Q: What does r²SCAN+rVV10 give for Th2PTe (space group R-3m)?
A: The formation enthalpy is -1.54 eV atom⁻¹.

Task: estimate the r2SCAN meta-GGA result for Co6Ni2B (space group P4/mmm).
Answer: formation enthalpy 0.10 eV atom⁻¹

Task: estimate the r2SCAN meta-GGA result for monoclinic Cu1 N4 Sc2 Ta1 (space group P2_1/m).
Answer: formation enthalpy -1.39 eV atom⁻¹

Q: What does r2SCAN meta-GGA give for triclinic B49 C7 Tm3 (space group P1)?
A: The formation enthalpy is -0.27 eV atom⁻¹.

Q: What does r2SCAN meta-GGA give for orthorhombic O2 Zr3 (space group Amm2)?
A: The formation enthalpy is -2.32 eV atom⁻¹.

Task: estimate the r²SCAN+rVV10 result for monoclinic Bi1 Nb1 O3 (space group P2_1/c).
Answer: formation enthalpy -2.26 eV atom⁻¹

Task: estimate the r2SCAN meta-GGA result for NdInSiO5 (space group P21/c) (no spin).
Answer: formation enthalpy -2.92 eV atom⁻¹

Q: What does r2SCAN meta-GGA give for orthorhombic Au3 Bi2 Cs3 (space group Ibam)?
A: The formation enthalpy is -0.42 eV atom⁻¹.

Q: What does r2SCAN meta-GGA give for SrYSnSb3 (space group P3m1)?
A: The formation enthalpy is -0.83 eV atom⁻¹.

Q: What does r²SCAN+rVV10 give for monoclinic Se6 Si1 Zr2 (space group Pm)?
A: The formation enthalpy is -1.17 eV atom⁻¹.

Task: estimate the r²SCAN+rVV10 result for triclinic Al3 Bi1 Te6 (space group P-1).
Answer: formation enthalpy -0.40 eV atom⁻¹

Q: What does r2SCAN meta-GGA give for orthorhombic Hf1 La2 O5 (space group Cmc2_1)?
A: The formation enthalpy is -3.70 eV atom⁻¹.

Task: estimate the r2SCAN meta-GGA result for triclinic Cu3 O6 Y1 (space group P-1).
Answer: formation enthalpy -1.42 eV atom⁻¹

Q: What does r²SCAN+rVV10 give for orthorhombic Cr2 Se5 Zr1 (space group Cmc2_1)?
A: The formation enthalpy is -1.09 eV atom⁻¹.

Q: What does r2SCAN meta-GGA give for monoclinic Cs4 Mg1 Sn8 Tl4 (space group C2/m) (no spin)?
A: The formation enthalpy is -0.23 eV atom⁻¹.

Task: estimate the r²SCAN+rVV10 result for rhombohedral Al1 Bi1 Sn2 (space group R-3m).
Answer: formation enthalpy 0.19 eV atom⁻¹

Task: estimate the r2SCAN meta-GGA result for hexagonal As1 B1 Mn6 Nb6 Si4 (space group P-62m).
Answer: formation enthalpy -0.57 eV atom⁻¹

Q: What does r²SCAN+rVV10 give for orthorhombic Bi1 Cs1 (space group P2_12_12_1)?
A: The formation enthalpy is -0.54 eV atom⁻¹.

Task: estimate the r2SCAN meta-GGA result for trigonal C1 Ga1 Ta1 (space group P3m1).
Answer: formation enthalpy -0.27 eV atom⁻¹

Task: estimate the r2SCAN meta-GGA result for monoclinic O4 Sc3 (space group P2_1/c).
Answer: formation enthalpy -3.61 eV atom⁻¹

Q: What does r²SCAN+rVV10 give for trigonal Al1 O5 W1 (space group P-3)?
A: The formation enthalpy is -2.46 eV atom⁻¹.

Task: estimate the r2SCAN meta-GGA result for BaLa2Ga2As4 (space group P21/c).
Answer: formation enthalpy -1.22 eV atom⁻¹

Task: estimate the r2SCAN meta-GGA result for rhombohedral Cu1 Ni2 Si2 (space group R-3m).
Answer: formation enthalpy -0.18 eV atom⁻¹

Task: estimate the r²SCAN+rVV10 result for cubic Hg3 Mg1 Te4 (space group P-43m).
Answer: formation enthalpy -0.36 eV atom⁻¹